amorphous oxide of Ga and Zn in the atomic ratio 5:1, Ga atom (neighbours O at 1.92, 1.96, 1.99 and 2.06 Å; H at 1.60 Å; nearest metal Ga at 2.87 Å; 1.6 Å from the defect) at interstitial H (charge -1; as H on metal; nearest metals Ga at 1.6 Å, Zn at 2.0 Å, Ga at 3.1 Å, Zn at 3.1 Å and Zn at 3.2 Å) / HSE06 on r2SCAN geometries (remark: such values missed their lab check; a learned potential made the glass; usually not the lowest form at this charge; includes a lasting rearrangement of the glass) / ⁷¹Ga QCC (C_Q): 31.5 MHz / η_Q: 0.84
amorphous Ga2O3, Ga atom (bonded to 5 O; 3.64 Å from the defect) at interstitial H (charge -1; as a hydroxyl; nearest metals Ga at 2.4 Å, Ga at 2.6 Å, Ga at 3.0 Å, Ga at 3.4 Å and Ga at 3.4 Å) / HSE06 on r2SCAN geometries (remark: such values missed their lab check; a learned potential made the glass; metals trap two of the electrons; includes a lasting rearrangement of the glass) / ⁷¹Ga QCC (C_Q): -9.9 MHz
amorphous InGaZnO4 of low density (5.24 g/cm³), Ga atom (with a share of the trapped electrons; neighbours O at 1.90, 1.91 and 1.96 Å; nearest metal Zn at 2.47 Å; 1.47 Å from the defect) at an O vacancy holding one H (charge -1; as H on metal; the missing O was bonded to 1 In, 1 Ga and 1 Zn; nearest metals Ga at 1.5 Å, Zn at 1.7 Å, In at 2.3 Å, Zn at 3.0 Å and Zn at 3.3 Å) / LAK on r2SCAN geometries (remark: such values missed their lab check; a learned potential made the glass; it may ionize in a larger cell; metals trap two of the electrons, and in HSE06 such forms are almost never as stable as charge +1; the sign means little, as η is near 1) / ⁷¹Ga QCC (C_Q): 26.9 MHz / η_Q: 1
amorphous oxide of Ga and Zn in the atomic ratio 1:1, Ga atom (bonded to 4 O at 1.82 to 1.88 Å) (the lower in coupling of 2 such), non-defective cell, melt-quench realization 7 / LAK on r2SCAN geometries (remark: such values missed their lab check; a learned potential made the glass) / ⁷¹Ga QCC (C_Q): -13.6 MHz